Calculated properties

## W_Rh at the Σ3 (112)[1$\bar{1}$0] STGB in CsCl-type RhAl, A = 0.87 nm² per solute
r2SCAN meta-GGA results
remark: not checked against measurements
impurity segregation energy at the most favourable site with respect to a substitutional lattice site in bulk RhAl (negative = exothermic): -0.52 eV

## RhAl(110)/O-terminated α-quartz SiO$_{2}$(0001) coincidence interface with Cl substituted on Al sites, solute coverage 1 atom per 1.25 nm², 10:6 coincidence cell, 0° rotation, SiO$_{2}$ strained 0.9% and -1.1%
RPBE results
remark: not checked against measurements; an idealized interface, with no sites tried inside the SiO2; the partner has distorted; a lower structure may exist; a lower, rearranged form isn't counted; the solute relaxes over 1 Å off that site
impurity segregation energy at the most favourable site with respect to a substitutional lattice site in bulk RhAl (negative = exothermic): -2.21 eV